HfW2CrN2 (P4mm) was studied in optB88-vdW (remark: doubtful: it includes the strain energy of another functional's geometry), where its heat of formation equals -0.87 eV/atom.
Within DFT-r2SCAN, Ti3MoZn2 (Cmmm, orthorhombic) is found to have a heat of formation of -0.23 eV/atom.
Within DFT-r2SCAN, Al6Si5 (R-3c, rhombohedral) is found to have a heat of formation of 0.14 eV/atom.
Within DFT (LDA), Cu2ZnGeS2Se2 (C2, monoclinic) (remark: doubtful: it includes the strain energy of another functional's geometry) is found to have a heat of formation of -0.42 eV/atom.
HfZrGe2O8 (P-42m) was studied in DFT-HSE06 (remark: doubtful: it includes the strain energy of another functional's geometry), where its heat of formation equals -2.43 eV/atom.
TaPt2Cu (P4/mmm, tetragonal) was studied in DFT-r2SCAN, where its heat of formation equals -0.51 eV/atom.
ZnInPSe (R3m, rhombohedral) was studied in BLYP, where its heat of formation equals -0.54 eV/atom.
V3Ge (Cmcm) was studied in DFT-PBEsol, where its heat of formation equals -0.32 eV/atom. As measured, V3Ge (cubic, Pm-3n) has a formation enthalpy of -141.2 kJ/mol (298 K).
Within PET-OMAD-S (machine-learned potential), Ga5N3P2 (R3m) is found to have a heat of formation of -0.30 eV/atom.
Within LAK, Ba2PbWO6 (C2/m, monoclinic) (remark: doubtful: it includes the strain energy of another functional's geometry) is found to have a heat of formation of -2.64 eV/atom.
Within DFT-PBEsol, TaIrCuIn (F-43m) is found to have a heat of formation of -0.19 eV/atom.
Within DFT-HSE06, TaW4Ru4 (I4/mmm, tetragonal) is found to have a heat of formation of 0.04 eV/atom.
Within SevenNet-l3i5 (machine-learned potential), Fe3Pt2Pd5 (P4/mmm, tetragonal) is found to have a heat of formation of -0.03 eV/atom.
HoAs2O4I (P4/mmm) was studied in mBEEF (remark: doubtful: it includes the strain energy of another functional's geometry), where its heat of formation equals -1.76 eV/atom.
HgZnSeTe (P-4m2, tetragonal) was studied in WC (remark: doubtful: it includes the strain energy of another functional's geometry), where its heat of formation equals -0.34 eV/atom.
Hg2PbSiP4 (I-4, tetragonal) was studied in AM05 (remark: doubtful: it includes the strain energy of another functional's geometry), where its heat of formation equals 0.05 eV/atom.